First-principles data

Compound; Space group; Case; Functional; Remark; Result
PbSe; Cmcm; two-dimensional structure, 2 layers thick; optB88-vdW; -; energy of cleavage 0.46 J/m²
GaAlO3; Pmn21; (100) surface, 10.7 Å film; PBEsol; doubtful: the cells may differ in a second way, such as a distortion that only some of them made, so their differences needn't come from the stated change; conduction band minimum below the vacuum level 4.45 eV
Cd₄HgS₅; R3m; (11-20) face, 6.3 Å thick film; LDA; -; VBM depth below vacuum 5.97 eV
NaBiSeTe; R3m; -; SevenNet-0 (machine-learned potential); -; "elastic tensor component C44 12.12 GPa; VRH Poisson's ratio 0.311; polycrystalline longitudinal elastic wave velocity v_l 2.789 km/s; v_t (polycrystal) 1.460 km/s; θ_D from the mean sound velocity 155.5 K"
Ge₂PdPt; Pmn2₁; (100) face, 9.1 Å thick film; r²SCAN; -; electron work function 4.82 eV
1T-Se₂Sn; P-3m1; two-dimensional structure, 5 layers thick; MACE-MPA-0+D3(BJ) (machine-learned potential); -; energy of cleavage 0.39 J/m²
GaTe; -; two-dimensional structure; PBEsol; -; VBM depth below vacuum 5.35 eV
AlSi₂SrZn; P3m1; -; PBE+D4; -; ΔE_f -0.16 eV atom⁻¹